DFT results

| Compound | Space group | Case | Theory | Remark | Result | experiment |
|---|---|---|---|---|---|---|
| TeO2 | P212121 | - | DD-r²SCANH with spin-orbit coupling | - | calculated band gap 4.66 eV | TeO2 (α, P41212): optical gap = 3.75 eV |
| BSeF | Amm2 | gap: HSE06, wavelength: 589, thickness: 500 | PBE with independent particles and HSE06's gap | - | electronic permittivity by independent particles 3.09 | - |
| BiMg2VO6 | Cmcm | - | r2SCAN | - | formation energy -2.48 eV/atom | - |
| trigonal CaAl2C2 | P-3m1 | - | r2SCAN | - | electron mass in the lightest direction 0.29 mₑ; electron mass in the heaviest direction 1.72 mₑ; density-of-states mass of the electrons 1.32 mₑ; electrons' distance to the next band at their edge 3.69 eV; electrons' least distance to the next band, among the states near their edge 2.62 eV; hole mass in the lightest direction 0.67 mₑ | - |
| rhombohedral Sc2GeTe | R-3m | - | r²SCAN+rVV10 | - | net magnetic moment 0.00 μB/atom | - |
| fresnoite-type Ba2TiGe2O8 | P4bm | - | at 0 K, r²SCAN | - | largest clamped Pockels coefficient r 6.05 pm/V; clamped n³r in the best direction 35.7 pm/V; largest clamped n³r over the permittivity along the field 2.05 pm/V | - |
| orthorhombic Tm2UO6 | Immm | - | r2SCAN | - | density 10.32 g/cm³; energy above competing phases -57 meV/atom | - |
| orthorhombic CdIBr | Pmmn | - | r²SCAN+D4, averaged at 300 K | - | mean hole mass 1.38 mₑ | - |
| cubic Ca3Be3W2O12 | Ia-3d | - | r²SCAN, of the electrons alone, at long wavelengths | - | refractive index 2.047; birefringence 0.000 | - |
| trigonal Ga2SiF6 | P-3m1 | - | r²SCAN+rVV10 | - | formation energy -2.64 eV/atom | - |
| hexagonal YPt3H3 | P6_3/mmc | - | r2SCAN | - | density 13.17 g/cm³; energy above competing phases 112 meV/atom; cohesive energy 4.53 eV/atom; states at Fermi level 0.125 per eV per atom | - |
| orthorhombic KCaLu(CN2)F4 | Pnma | - | r2SCAN | - | formation energy -2.75 eV/atom | - |
| tetragonal Li2CaSiO4 | I-42m | - | at 0 K, r²SCAN | - | largest clamped Pockels coefficient r 0.69 pm/V; largest clamped n³r 3.3 pm/V; clamped n³r over the permittivity along the field in the best direction 0.28 pm/V | - |
| rhombohedral RaGe2Br6 | R32 | - | r²SCAN+rVV10 with independent particles and r²SCAN+rVV10's gap | - | electronic permittivity by independent particles 6.60; spread of the onset of absorption between polarisations 0.01 eV | - |
| tetragonal CuBe2GaSe4 | I-4 | - | r2SCAN | - | net magnetic moment 0.00 μB/atom | - |
| tetragonal TiV2C | I4/mmm | wavelength: 450, thickness: 10 | PBE, for the best-conducting or the mean polarisation | - | energy of the lowest plasmon for the best-conducting or the mean polarisation 11.04 eV | - |
| tetragonal Hg3Cl2 | I4/mmm | - | r²SCAN+rVV10 | - | formation energy -0.49 eV/atom | - |
| cubic ScF3 | Pm-3m | - | PBEsol | - | formation energy -3.97 eV/atom | formation enthalpy = -1629.2 kJ/mol, or -4.2214 eV/atom (298 K) |
| tetragonal Zr2NbIn | P4/mmm | - | r²SCAN+rVV10 | - | volume 21.1 Å³/atom | - |
| trigonal Li7Si2 | P-3m1 | - | r2SCAN | - | highest zone-centre line's slope with pressure 12.94 cm⁻¹ per GPa; highest zone-centre line's Grüneisen parameter 1.05; highest Raman-active line's slope with pressure 12.94 cm⁻¹ per GPa; least Grüneisen parameter of a zone-centre line above 50 cm⁻¹ 0.55; bulk modulus under hydrostatic pressure 34 GPa | - |
| monoclinic Ba2BiSbO6 | - | - | r2SCAN | - | electronic permittivity 4.90; lowest optical vibration 44 cm⁻¹; highest vibration at Γ, with the longitudinal shift 684 cm⁻¹ | - |
| hexagonal Cs2PdSn6 | P-62m | - | derived from a sum over the Fermi surface (r²SCAN on LDA's structure, without spin-orbit coupling) | - | ratio of the highest to the middle plasma frequency 4.6 | - |
| tetragonal Zn2GeS4 | I-4 | - | r2SCAN | - | density 3.81 g/cm³; energy above competing phases 19 meV/atom; cohesive energy 3.38 eV/atom | - |
| tetragonal K2FeGaTe4 | I-42m | - | r²SCAN+rVV10 | - | formation energy -0.67 eV/atom | - |
| rhombohedral Nb4C2PCl2 | R3m | - | r²SCAN+rVV10 | - | formation energy -1.05 eV/atom | - |
| hexagonal La2Mg3Al | P6_3/mmc | - | r2SCAN | the magnetic order is undecided | net magnetic moment 0.00 μB/atom | - |
| Zn(SeCN)2 | P212121 | - | HSE06, on the structure from r²SCAN | - | electronic permittivity in HSE06 2.97 | - |
| monoclinic Cd3Sb2S4Br4 | C2/m | - | HSE06 | - | calculated least direct gap 2.27 eV | - |
| tetragonal ThMgGe | I4/mmm | - | PBEsol | - | phonon-limited resistivity at 300 K along the best direction 15.10 μΩ cm; ratio of the highest to the lowest resistivity by direction 2.97; phonon-limited resistivity at 77 K by Ziman's formula 3.35 μΩ cm; rise of the phonon-limited resistivity with temperature at 300 K 0.36 % per K; Drude lifetime of the electrons at 300 K 20.6 fs; plasma energy in PBEsol 3.50 eV | - |
| γ-LiBO2 | - | - | PBEsol | - | density 2.89 g/cm³ | LiBO2 (phase not stated): density = 2.18 g/cm³ (298 K, monoclinic) |
| ThNCl | P4/nmm | - | rev-vdW-DF2 | - | formation energy -2.31 eV/atom | - |
| tetragonal YZn2Ge2 | I4/mmm | - | r²SCAN, from the optical spectrum | - | plasma energy of the free electrons 5.79 eV | - |